formula & symmetry & method & result \\
\hline
trigonal KCeMo$_{2}$O$_{8}$ & P$\bar{3}$m1, No. 164 & r2SCAN+U & volume 19.9 Å³/atom \\
Pd2PTe2 & P63/mmc & r2SCAN+rVV10 & states at the Fermi level 0.51 per eV per atom \\
Pd2AcSr & Amm2, no. 38 & r2SCAN meta-GGA & reflectance (450 nm) 45 %; reflectance (550 nm) 44 %; reflectance (633 nm) 47 %; reflectance (650 nm) 48 % \\
triclinic Na$_{6}$Zn(SO$_{4}$)$_{4}$·2H$_{2}$O & P$\bar{1}$, No. 2 & r2SCAN meta-GGA & distance to the next valence band 0.01 eV \\
monoclinic AgCrZrS$_{4}$ & Cm, No. 8 & r2SCAN meta-GGA & volume 20.3 Å³/atom \\
hexagonal BaGa(BO$_{3}$)F$_{2}$ & P6$_{3}$/m, No. 176 & GW (G0W0 from r2SCAN) & theoretical least direct gap 9.02 eV; quasiparticle weight at valence top 0.80; quasiparticle weight at conduction bottom 0.86; theoretical band gap with spin-orbit coupling 8.61 eV; theoretical least direct gap with spin-orbit coupling 9.00 eV \\
tetragonal LiTl$_{2}$BSe$_{4}$ & I$\bar{4}$, No. 82 & r2SCAN+rVV10 & mean Bader basin volume (Li) 4.1 Å³; mean Bader basin volume (Tl) 26.7 Å³; mean Bader basin volume (B) 6.5 Å³; mean Bader basin volume (Se) 31.6 Å³ \\
tetragonal HfCuGe & I4/mmm, No. 139 & r2SCAN meta-GGA & electrons per atom (filled shells, Hf 5d) 3.2; band centre from the Fermi level (filled shells, Hf 5d) -2.43 eV; electrons per atom (filled shells, Cu 3d) 9.7; band centre from the Fermi level (filled shells, Cu 3d) -3.40 eV; electrons per atom (filled shells, Ge 4s) 1.3; band centre from the Fermi level (filled shells, Ge 4s) -9.42 eV \\
ScInCl6 & C2 & r2SCAN+rVV10 & hole density of states mass 4.3 m_e; effective density of valence states at 300 K 2.3e+20 per cm³; distance to the next valence band 0.06 eV \\
tetragonal Ni$_{5}$PdPt$_{4}$ & P4/mmm, No. 123 & r2SCAN meta-GGA & sizes of spin moments (with spin-orbit coupling, Ni) 0.93 μB; sizes of spin moments (with spin-orbit coupling, Pd) 0.35 μB; sizes of spin moments (with spin-orbit coupling, Pt) 0.38 μB; net spin moment (with spin-orbit coupling) 6.08 μB per formula unit \\
tetragonal Y$_{2}$MgTiN & P4/mmm, No. 123 & r2SCAN meta-GGA & plasma frequency 2.21 eV; rms Fermi velocity 2.45 ×10⁵ m/s; resistivity times mean free path 26.5 ×10⁻¹⁶ Ω m²; lowest plasma frequency 2.09 eV; highest plasma frequency 2.43 eV; resistivity times mean free path along best axis 22.4 ×10⁻¹⁶ Ω m² \\
orthorhombic ScZr$_{2}$Ru & Imm2, No. 44 & r2SCAN meta-GGA & mean Bader charge (Sc) 1.21 e; mean Bader charge (Zr) 0.61 e; mean Bader charge (Ru) -2.43 e \\